Simulation summary

## 4H-Si
DFT-PBEsol results
compression modulus: 94 GPa
observed: Si (diamond, Fd-3m): bulk modulus = 99 GPa

## PbTiBr$_{6}$ in No. 146
PBE+D3(BJ) results
compression modulus: 13 GPa

## Sc2SnO5 in Cmcm
rigid-ion Morse (force field) results
compression modulus: 168 GPa

## zinc-blende HgSe in F-43m
AM05 results
compression modulus: 48 GPa
observed: bulk modulus = 48.3 GPa